Q: What does r²SCAN ΔSCF on r²SCAN+rVV10 geometries give for a Cl atom (bonded to Ti, and to 3 Ru of the surface) of intact adsorbed TiCl4 on (2×2)-O/Ru(0001) (0.25 ML, hcp hollow) (surface concentration Γ = 0.99 nm⁻²) (remark: its lab check passed, but had no case like this; partly dissociated, with a bond stretched by over 18%; at best metastable, as a reacted form is lower; a bond of the surface opens)?
A: The binding energy of the Cl 2p3/2 photoemission line (zero at the Fermi level, calibrated using one measured line) is 198.86 eV.

Task: estimate the r²SCAN on r²SCAN+rVV10 geometries result for a C atom (in C6H20InN3; bonded to 3 H and N; 1.2 Å above the adsorbate-free surface's top heavy atom) of reacted In(NMe2)3 (turned into C6H20InN3 (with H2 from the slab, on O)) on α-cristobalite SiO$_{2}$(101) surface with 4.9 single silanol groups per nm² (surface concentration Γ = 0.61 nm⁻²) (remark: other products may be lower).
Answer: net Bader charge of the carbon atom in the ground state 0.29 e, atoms-in-molecules (AIM) charge on C with the core vacancy present and its charge counted -0.78 e and adsorbate's uptake of Bader electrons in response to core ionisation (overstates the charge transfer) 0.10

Q: What does r²SCAN+rVV10 give for the reaction Si-O + H2O → Si-OH + H-O of one molecule with one Si-O bond in Hf$_{2}$Si$_{2}$O$_{5}$N$_{2}$ in the amorphous state (for cleavage of one typical 1.59 Å bond between the Si under attack (bound to 4 O) and the departing O (bound to 1 Si and 1 Hf, bond angle 129°)) (remark: a learned potential made the glass; other bonds change too; the attacked bond doesn't fully break)?
A: The ZPE correction to ΔE$_{rxn}$ (relative to the separated gas molecule and glass) is 0.15 eV.

Q: What does PBE0-D3(BJ)//ωB97X-D3(BJ) give for the gas-phase dissociation V(NMe2) → V + NMe2 (remark: not checked against measurements; a ground state's spin is unsure)?
A: The 0 K bond dissociation energy is 3.30 eV.

Task: estimate the r²SCAN + Kubo-Greenwood on PBEsol geometries result for randomly placed Al atoms on Ca sites in Al4Ca (I4/mmm) (6.0 per 100 lattice sites, or 30% of the Ca sites, atoms at rest, averaged over directions) (remark: not checked against measurements; the lattice partly rebuilt itself on relaxing; a cell changed shape, which a film might not allow).
Answer: ρ$_{0}$ 67.7 uOhm cm and ratio of residual resistivity ρ$_{0}$ to defect content 11 μΩ cm per % of sites

Q: What does DFT (r2SCAN) give for Zn incorporated on the Al sublattice in copper dialuminide (No. 140) (remark: not checked against measurements)?
A: The Zn impurity formation energy, referenced to bulk Zn and bulk Al is 0.37 eV.

Q: What does HSE06 (relaxed in HSE06) give for an O vacancy filled by one H in amorphous In-Ga-Zn oxide, In:Ga:Zn atomic ratio 1:3:2 (site-averaged) (remark: a learned potential made the glass; not checked against measurements)?
A: The lowest E$_{b}$, metal-bound H → OH, single hop, charge +1 is 1.27 eV and the minimum one-step diffusion barrier for H hopping between metal neighbors in the +1 charge state is 1.72 eV.

Task: estimate the DFT (PBEsol) result for diffusion of the W vacancy along the coincidence interface of tetragonal WSi2(110) with Ti-terminated TiN(111) (domain-matched at 4:9 surface unit cells, 0.2° twist, TiN carrying strains of 1.2% and 0.4%) (remark: the same calculation in r2SCAN missed its lab check; an idealized interface).
Answer: segregation energy relative to the same defect in bulk WSi$_{2}$ (negative = favourable) -1.62 eV

Task: estimate the r²SCAN + a wind-force scattering model result for a single Al self-diffusion hop by the vacancy mechanism in Ni$_{5}$Al$_{3}$ (No. 65) (3.31 Å hop between equivalent Al 4j sites, jump vector (0.5, 0.06, 0) in fractional coordinates, a < b) (remark: this method missed its lab check; its sign is often wrong in transition metals).
Answer: electron-wind parameter K = ρZ_wind for I ∥ jump vector, counted negative when the wind drives the atom along the electron flow 74 uOhm cm

Task: estimate the rev-vdW-DF2 result for CHCO* → CH* + CO* on W(110) (remark: not checked against measurements).
Answer: reaction energy for separately adsorbed reactants and products -0.30 eV

Q: What does RPBE//rev-vdW-DF2 give for the decomposition of adsorbed Ir(CH$_{3}$CH(CH$_{2}$)CH$_{3}$)F$_{5}$ to adsorbed IrF$_{5}$ and CH$_{3}$CH(CH$_{2}$)CH$_{3}$ species on the Al/Ir-terminated (110) surface of IrAl (remark: this method puts whole depositions too far uphill; a bond is so stretched that an adsorbate may be little more than its pieces)?
A: The reaction energy for separately adsorbed reactants and products is -0.48 eV.

Task: estimate the DFT (r2SCAN) result for an O atom (bonded to 2 In, 1 Ga and 1 Zn; 3.42 Å from the defect) at an O vacancy (charge 0; the missing O was bonded to 1 In and 2 Ga; nearest metals Ga at 1.5 Å, In at 1.9 Å, Ga at 2.7 Å, Zn at 3.2 Å and Zn at 3.3 Å) in amorphous InGaZnO4 of low density (4.75 g/cm³) (remark: not checked against measurements; a learned potential made the glass; with the core hole its sign may differ).
Answer: O 1s binding energy shift in the initial-state approximation, relative to the O mean in the pristine film 0.17 eV and ΔE$_{B}$(O 1s, initial state) with respect to the same site in the defect-free cell 0.03 eV

Q: What does DFT (r2SCAN) give for an O atom (bonded to 2 In and 1 Zn; 3.97 Å from the defect) at interstitial H (charge -1; as H on metal; nearest metals In at 1.8 Å, Zn at 2.1 Å, In at 2.6 Å, Zn at 2.8 Å and In at 3.0 Å) in amorphous InGaZnO_x (In/Ga/Zn molar ratio 4/1/1) (remark: not checked against measurements; a learned potential made the glass; usually not the lowest form at this charge; without the cell's charged background, about 0.2 eV higher per unit of positive charge; with the core hole its sign may differ)?
A: The O 1s binding energy shift in the initial-state approximation, relative to the O mean in the pristine film is 0.05 eV and the ΔE$_{B}$(O 1s, initial state) with respect to the same site in the defect-free cell is 0.02 eV.

Q: What does optB88-vdW//rev-vdW-DF2 give for CH$_{3}$Br* dissociation into CH$_{3}$* and Br* on the Si-terminated C49-TiSi$_{2}$(021) surface (a < c < b) (remark: the same calculation in rev-vdW-DF2 missed its lab check)?
A: The activation energy (E$_{a}$) relative to the adsorbed reactant state is 0.56 eV and the saddle-point energy with respect to the gaseous reactant is 0.14 eV.

Task: estimate the DFT (r2SCAN) result for an O atom (bonded to 3 In; 3.03 Å from the defect) at an O vacancy holding two H (charge +2; as one H on metal and a hydroxyl; the missing O was bonded to 3 In; nearest metals In at 1.8 Å, In at 2.5 Å, In at 2.7 Å, Zn at 3.3 Å and In at 3.5 Å) in amorphous InGaZnO_x (In/Ga/Zn molar ratio 3/1/1) (remark: not checked against measurements; a learned potential made the glass; without the cell's charged background, about 0.2 eV higher per unit of positive charge; with the core hole its sign may differ).
Answer: O 1s binding energy shift in the initial-state approximation, relative to the O mean in the pristine film -0.24 eV and ΔE$_{B}$(O 1s, initial state) with respect to the same site in the defect-free cell -0.12 eV

Task: estimate the r²SCAN on r²SCAN+rVV10 geometries result for a surface O atom (bonded to 3 Mo, and to Al of the adsorbate; 0.2 Å above the adsorbate-free surface's top heavy atom; one of 2 alike) beside reacted AlEt3 (split into C4H10Al (on O) and C2H5 (on Mo)) on Mo(110), with half a layer of O in threefold hollows (2×1) (coverage 0.89 per nm²) (remark: other products may be lower).
Answer: net Bader charge of the oxygen atom in the ground state -1.33 e, atoms-in-molecules (AIM) charge on O with the core vacancy present and its charge counted -0.88 e and difference between the highest and lowest initial-state O 1s shifts of like atoms 0.13 eV

Task: estimate the r²SCAN+rVV10 result for the etch step (*NH)2(*O)Si(OH) + HCl(g) → (*NH)(*O)SiCl(OH) + *NH2 (HCl breaking the Si-N back bond) on amorphous Si2N2O with 1.7 NH2, 3.4 OH and 3.4 NH per nm² (at the Si that starts bonded to O at 1.62, O at 1.66, N at 1.70 and N at 1.73 Å, whose 1.73 Å bond breaks, 1.18 nm² cell) (remark: this method missed its lab check on barriers; a higher saddle may lie on the way; a proton is already shared or passed in the adsorbed state; its edge-sharing tetrahedra may be unusually reactive; one patch of a glass that a learned potential made; one site of one small amorphous model; the saddle covers only a later part of the step; the surface is metastable, as it has a lower form).
Answer: reaction barrier measured from the adsorbed initial state 0.89 eV

Task: estimate the DFT (PBEsol) result for Zn_2 cluster on the clean m-HfO$_{2}$($\bar{1}$11) surface (most stable configuration found, no reaction with the surface) (remark: the same calculation in r2SCAN+rVV10 missed its lab check).
Answer: energy released per atom when isolated adatoms aggregate into the cluster (positive if exothermic) 0.10 eV, detachment energy of one atom to an isolated adatom 0.19 eV, energy per atom relative to the bulk metal 1.11 eV and E$_{b}$/n relative to isolated gas-phase atoms (positive = bound) 0.47 eV

Q: What does r²SCAN+rVV10 give for a free-standing (001) film of 4 cation layers cut from tetragonal (P42/nmc) Hf0.5Zr0.5O2 (indexed on a 3.6 × 3.6 × 5.2 Å cell, Hf and Zr in alternate planes, bare) (remark: not checked against measurements; it may have no barrier to the lower form; only metastable)?
A: The mean cation q$_{Bader}$ (cation layer 1 from the surface, two-face average) is 2.60 e and the mean cation q$_{Bader}$ (cation layer 2 from the surface, two-face average) is 2.66 e.

Task: estimate the DD-RSH-CAM result for interstitial Co in zinc-blende GaAs (F-43m) (remark: a lower state may be missing; a charge may not be stable; a further charge may be stable; this method missed its lab check).
Answer: highest stable defect charge state 2 e

Task: estimate the HSE06 (partly with r²SCAN force constants) + T-matrix and Boltzmann transport result for Be incorporated on the In sublattice in zinc-blende indium(III) phosphide (BTE-RTA, T = 300 K, q = -1, n$_{def}$ = 1e20 cm⁻³, carrier-phonon scattering not included) (remark: the same calculation in r2SCAN missed its lab check on dopants that give free carriers; the defect's scattering is probably a little low).
Answer: phonon frequency at 50% cumulative lattice thermal conductivity 1.3 THz and cutoff phonon mean free path for 50% accumulation of κ$_{lat}$ 560 nm

Task: estimate the r²SCAN+rVV10 result for a Cl atom (in AlCl2; bonded to Al) of reacted AlMeCl2 (split into AlCl2 (on Ir and O) and CH3 (on O)) on (111) surface of iridium with 25% of its fcc hollows occupied by oxygen in a 2×2 superstructure (surface concentration Γ = 0.98 nm⁻²) (remark: other products may be lower).
Answer: Cl–Al bond length 2.10 Å and vertical distance above the highest heavy atom of the adsorbate-free surface 2.7 Å

Task: estimate the RPBE at r²SCAN's lattice result for a complex of Mg incorporated on the Si sublattice and Mg incorporated on the Si sublattice in β-silicon nitride (No. 176) (charge -2, C1 symmetry, local vibrational mode: the 2nd highest of 2 found about its light atoms, mostly of atoms other than the defect's Mg) (remark: the defect has a further local mode, which wasn't calculated; further local modes may be missing).
Answer: harmonic vibrational wavenumber 1192 cm^-1

Task: estimate the DFT (r2SCAN) result for Li on Sn's site in rutile SnO2 (P42/mnm) (remark: the spin is unsure).
Answer: number of unpaired electrons (q = -1) 2, number of unpaired electrons (q = -2) 1, number of unpaired electrons (q = -3) 0.0, Li local moment for q = -1 (PAW sphere) -0.01 μ_B and Li local moment for q = -2 (PAW sphere) 0.00 μ_B

Task: estimate the RPBE//r²SCAN+rVV10 result for the removal of one surface atom as SiCl2(g) on H-terminated Si(110) (one H per top Si atom) with 4.8 HCl per nm² adsorbed (A = 1.25 nm² per surface cell) (remark: not checked against measurements; a rebuilt layer, which a real surface needn't reach; an upper bound).
Answer: ΔE$_{rem}$ (minimum over sites found, any ligands supplied by the surface) 0.68 eV

Task: estimate the r²SCAN-D4/SMD//B3LYP-D4 result for the conversion of [SiH(OH)(BH$_{3}$)(SiH$_{3}$)]⁻ and H$_{2}$O$_{2}$ to [Si(OH)$_{2}$(BH$_{3}$)(SiH$_{3}$)]⁻ and H$_{2}$O in water (un-ionized molecules at 1 M in pure water, without explicit solvation) (remark: checked against only a few measurements).
Answer: Gibbs free energy change for the reaction at 25 °C -427.9 kJ mol⁻¹

Q: What does rev-vdW-DF2 give for the reaction HCl* → Cl* + H* on Rh(111) precovered with 4.0 Cl per nm² (1.01 nm² cell) (remark: the saddle is mainly another motion than the bond's breaking)?
A: The Cl-H bond length in the transition state (breaking bond) is 1.34 Å, the magnitude of the TS imaginary frequency with the slab atoms held fixed is 138 cm^-1, the net charge on the adsorbate at the saddle point (Bader partitioning) is 0.01 e and the ZPE correction to the forward barrier is -0.05 eV.

Task: estimate the DFT (r2SCAN) result for S incorporated on the O sublattice in baddeleyite (zirconium dioxide) (3-coordinate O site, mean O–Zr bond length 2.09 Å, spin-only moments 0 μB (charge +4) and 1 μB (charge +3)) (remark: it has rearranged away from the named sites; one charge is never the lowest (negative U); this method missed its lab check).
Answer: charge-state transition level (4+/3+) referenced to the VBM 1.33 eV and charge-state transition level (4+/3+) under the CBM 2.82 eV

Q: What does DFT (r2SCAN) give for indium (No. 139) (body-centred tetragonal structure, in tension along [110], other stresses relaxed) (remark: in r2SCAN the structure is unstable, or nearly so, even before it's strained; past the peak, where the crystal may have given way)?
A: The energy relative to the unstrained structure at 2.8% tensile strain is 0.8 meV/atom.

Q: What does scalar-relativistic r²SCAN give for a neutral N atom interacting with a neutral Kr atom in vacuum (in the lowest electronic state located)?
A: The relative energy E$_{rel}$ of the second-lowest vs. the lowest electronic configuration found at 2 Å is 0.54 eV.

Task: estimate the r²SCAN+rVV10 result for the fluorine adatom on AlN(10$\bar{1}$0) functionalized with one NH$_{2}$ group at each top-layer aluminum and one hydrogen atom at each top-layer nitrogen (at an adsorbate coverage of 1.08 per square nanometre) (remark: not checked against measurements).
Answer: adsorption energy, negative when adsorption is favourable -2.66 eV and adsorption energy with respect to 1/2 F$_{2}$(g) -1.80 eV

Q: What does DFT (r2SCAN) give for the 12 O atoms (those within 4 Å of the defect) at an O vacancy holding one H (charge +1; as H on metal; the missing O was bonded to 3 In and 1 Zn; nearest metals Zn at 1.8 Å, In at 2.2 Å, In at 2.4 Å, In at 2.6 Å and In at 3.2 Å) in amorphous InGaZnO_x (In/Ga/Zn molar ratio 2/1/2) (remark: not checked against measurements; a learned potential made the glass; without the cell's charged background, about 0.2 eV higher per unit of positive charge)?
A: The mean O 1s binding energy shift in the initial-state approximation, relative to the same atoms without the defect is 0.09 eV.